According to DFT-r2SCAN, an O atom (bonded to 1 Ga and 3 Zn at 1.82 to 2.13 Å) in amorphous In-Ga-Zn oxide (In:Ga:Zn = 1:1:4) (defect-free, quenched sample 3) (remark: such values missed their lab check; a learned potential made the glass; the sign means little, as η is near 1) has an electric quadrupole coupling constant C_Q of the O-17 nucleus of 2.72 MHz and an EFG asymmetry parameter η of 0.96.
At the DFT-r2SCAN level, an O atom (bonded to 2 In and 1 Ga; 3.63 Å from the defect) at an O vacancy (charge +2; the missing O was bonded to 1 Ga and 2 Zn; nearest metals Zn at 2.6 Å, Zn at 2.8 Å, Zn at 2.9 Å, Ga at 2.9 Å and Ga at 3.5 Å) in glassy InGaZnO4 (remark: such values missed their lab check; a learned potential made the glass) shows an electric quadrupole coupling constant C_Q of the O-17 nucleus of 5.47 MHz and an EFG asymmetry parameter η of 0.38.
According to HSE06 on r2SCAN geometries, an O atom (bonded to 1 In, 1 Ga and 1 Zn; 3.99 Å from the defect) at an O vacancy holding two H (charge +2; as one H on metal and a hydroxyl; the missing O was bonded to 1 Ga and 3 Zn; nearest metals Zn at 1.8 Å, Zn at 1.9 Å, Zn at 2.1 Å, Ga at 2.4 Å and In at 3.4 Å) in amorphous In-Ga-Zn oxide (In:Ga:Zn = 1:2:1) (remark: such values missed their lab check; a learned potential made the glass) has an electric quadrupole coupling constant C_Q of the O-17 nucleus of 4.33 MHz.
According to HSE06 on r2SCAN geometries, an O atom (bonded to 4 In; 3.49 Å from the defect) at an O vacancy (charge +2; the missing O was bonded to 3 In; nearest metals In at 2.4 Å, In at 2.6 Å, In at 2.8 Å, In at 3.8 Å and In at 3.9 Å) in glassy In2O3 (remark: such values missed their lab check; a learned potential made the glass) has an electric quadrupole coupling constant C_Q of the O-17 nucleus of -2.22 MHz.
According to DFT-r2SCAN, an O atom (bonded to 2 In and 2 Zn; 2.86 Å from the defect) at an O vacancy holding one H (charge -1; as H on metal; the missing O was bonded to 1 In, 1 Ga and 2 Zn; nearest metals In at 1.8 Å, Zn at 2.0 Å, Zn at 2.3 Å, Ga at 2.7 Å and Ga at 3.5 Å) in In-Ga-Zn oxide (amorphous, 2:1:1 metal atomic ratio) (remark: such values missed their lab check; a learned potential made the glass; it may ionize in a larger cell; metals trap two of the electrons, and in HSE06 such forms are almost never as stable as charge +1) has an electric quadrupole coupling constant C_Q of the O-17 nucleus of 2.33 MHz and an EFG asymmetry parameter η of 0.67.
According to HSE06 on r2SCAN geometries, an O atom (bonded to 2 In, 1 Ga and 1 Zn at 1.95 to 2.34 Å) in In-Ga-Zn oxide (amorphous, 5:1:3 metal atomic ratio) (defect-free, melt-quenched sample 4) (remark: such values missed their lab check; a learned potential made the glass) has an electric quadrupole coupling constant C_Q of the O-17 nucleus of -2.07 MHz.
At the LAK on r2SCAN geometries level, an O atom (bonded to 2 In and 1 Zn at 1.91 to 2.11 Å) in In-Ga-Zn oxide (amorphous, 3:1:1 metal atomic ratio) (defect-free, melt-quenched sample 4) (remark: such values missed their lab check; a learned potential made the glass) shows an electric quadrupole coupling constant C_Q of the O-17 nucleus of 3.86 MHz.
According to r2SCAN with semicore states, an O atom (bonded to 4 Ga at 1.86 to 2.23 Å) in glassy Ga2O3 (defect-free, melt-quenched sample 1) (remark: such values missed their lab check; a learned potential made the glass) has an electric quadrupole coupling constant C_Q of the O-17 nucleus of 4.79 MHz.
According to HSE06 on r2SCAN geometries, an O atom (bonded to 1 In and 3 Ga; to 3 Ga without the defect; 3.13 Å from the defect) at interstitial H (charge -1; as a hydroxyl; nearest metals Ga at 2.5 Å, Ga at 2.6 Å, Ga at 2.6 Å, In at 2.9 Å and In at 2.9 Å) in In-Ga-Zn oxide (amorphous, 2:3:1 metal atomic ratio) (remark: such values missed their lab check; a learned potential made the glass; it may ionize in a larger cell; metals trap two of the electrons, and in HSE06 such forms are almost never as stable as charge +1) has an electric quadrupole coupling constant C_Q of the O-17 nucleus of 3.11 MHz.
At the DFT-r2SCAN level, an O atom (bonded to 3 Ga; 3.15 Å from the defect) at an O vacancy (charge 0; the missing O was bonded to 2 Ga and 2 Zn; nearest metals Ga at 1.4 Å, Ga at 1.6 Å, Zn at 2.3 Å, Zn at 2.8 Å and Zn at 2.9 Å) in amorphous Ga-Zn oxide (Ga:Zn = 1:1) (remark: such values missed their lab check; a learned potential made the glass) shows an electric quadrupole coupling constant C_Q of the O-17 nucleus of 5.37 MHz and an EFG asymmetry parameter η of 0.31.
At the DFT-r2SCAN level, an O atom (bonded to 2 Ga and 1 Zn; 2.83 Å from the defect) at interstitial H (charge -1; as H on metal; nearest metals Ga at 1.6 Å, Ga at 2.4 Å, Zn at 2.4 Å, Ga at 2.8 Å and Zn at 2.9 Å) in In-Ga-Zn oxide (amorphous, 1:3:2 metal atomic ratio) (remark: such values missed their lab check; a learned potential made the glass; usually not the lowest form at this charge; includes a lasting rearrangement of the glass) shows an electric quadrupole coupling constant C_Q of the O-17 nucleus of 4.29 MHz and an EFG asymmetry parameter η of 0.36.
At the DFT-r2SCAN level, an O atom (bonded to 3 In; 2.81 Å from the defect) at interstitial H (charge -1; as H on metal; nearest metals In at 1.8 Å, In at 2.0 Å, In at 2.4 Å, In at 3.2 Å and In at 3.6 Å) in In-Ga-Zn oxide (amorphous, 4:1:1 metal atomic ratio) (remark: such values missed their lab check; a learned potential made the glass; the structure isn't a minimum in HSE06; usually not the lowest form at this charge; includes a lasting rearrangement of the glass) shows an electric quadrupole coupling constant C_Q of the O-17 nucleus of 4.89 MHz and an EFG asymmetry parameter η of 0.30.
According to r2SCAN with semicore states, an O atom (bonded to 2 In and 1 Ga at 1.92 to 2.10 Å) in In-Ga-Zn oxide (amorphous, 2:2:1 metal atomic ratio) (defect-free, melt-quenched sample 3) (remark: such values missed their lab check; a learned potential made the glass) has an electric quadrupole coupling constant C_Q of the O-17 nucleus of 4.56 MHz.
At the LAK on r2SCAN geometries level, an O atom (bonded to 4 In; 3.23 Å from the defect) at interstitial H (charge +1; as a hydroxyl; nearest metals In at 2.4 Å, Zn at 2.5 Å, In at 2.6 Å, Zn at 2.9 Å and In at 3.2 Å) in amorphous indium zinc oxide with an atomic In:Zn ratio of 5:1 (remark: such values missed their lab check; a learned potential made the glass) shows an electric quadrupole coupling constant C_Q of the O-17 nucleus of 1.11 MHz.
At the LAK on r2SCAN geometries level, an O atom (of a hydroxyl; neighbours Zn at 2.02 Å (which has 4 O), In at 2.13 Å (5 O), In at 2.52 Å (6 O); H at 1.014 Å; 1.01 Å from the defect) at interstitial H (charge +1; as a hydroxyl; nearest metals Zn at 2.5 Å, In at 2.5 Å, Ga at 2.6 Å, Zn at 2.7 Å and Zn at 3.0 Å) in In-Ga-Zn oxide (amorphous, 5:1:6 metal atomic ratio) (remark: such values missed their lab check; a learned potential made the glass; includes a lasting rearrangement of the glass; the sign means little, as η is near 1) shows an electric quadrupole coupling constant C_Q of the O-17 nucleus of -3.61 MHz and an EFG asymmetry parameter η of 0.90.
According to LAK on r2SCAN geometries, an O atom (bonded to 1 In and 3 Zn at 1.92 to 2.14 Å) in amorphous indium zinc oxide with an atomic In:Zn ratio of 2:1 (defect-free, melt-quenched sample 2) (remark: such values missed their lab check; a learned potential made the glass) has an electric quadrupole coupling constant C_Q of the O-17 nucleus of 1.27 MHz.
According to LAK on r2SCAN geometries, an O atom (bonded to 1 In and 2 Ga; 2.81 Å from the defect) at interstitial H (charge -1; as H on metal; nearest metals Ga at 1.6 Å, In at 2.5 Å, Ga at 3.0 Å, Ga at 3.2 Å and Ga at 3.5 Å) in amorphous indium gallium oxide with an atomic In:Ga ratio of 1:5 (remark: such values missed their lab check; a learned potential made the glass; usually not the lowest form at this charge) has an electric quadrupole coupling constant C_Q of the O-17 nucleus of 5.77 MHz.
At the r2SCAN with semicore states level, an O atom (bonded to 2 In and 2 Zn at 1.96 to 2.18 Å) in In-Ga-Zn oxide (amorphous, 3:1:2 metal atomic ratio) (defect-free, melt-quenched sample 4) (remark: such values missed their lab check; a learned potential made the glass) shows an electric quadrupole coupling constant C_Q of the O-17 nucleus of 1.76 MHz.
According to DFT-r2SCAN, an O atom (bonded to 2 In and 2 Zn; 2.94 Å from the defect) at an O vacancy holding one H (charge -1; as H on metal; the missing O was bonded to 3 In and 1 Ga; nearest metals Ga at 1.6 Å, In at 2.2 Å, In at 2.4 Å, In at 2.5 Å and Ga at 3.4 Å) in amorphous In-Ga-Zn oxide (In:Ga:Zn = 2:1:2) (remark: such values missed their lab check; a learned potential made the glass; the structure isn't a minimum in HSE06; it may ionize in a larger cell; metals trap two of the electrons, and in HSE06 such forms are almost never as stable as charge +1) has an electric quadrupole coupling constant C_Q of the O-17 nucleus of -1.83 MHz and an EFG asymmetry parameter η of 0.69.
According to DFT-r2SCAN, an O atom (bonded to 3 In; 2.60 Å from the defect) at an O vacancy holding two H (charge 0; as two H on metals; the missing O was bonded to 3 In; nearest metals In at 2.0 Å, In at 2.2 Å, In at 2.3 Å, Ga at 3.0 Å and Zn at 3.1 Å) in amorphous In-Ga-Zn oxide (In:Ga:Zn = 4:2:3) (remark: such values missed their lab check; a learned potential made the glass) has an electric quadrupole coupling constant C_Q of the O-17 nucleus of 5.39 MHz and an EFG asymmetry parameter η of 0.39.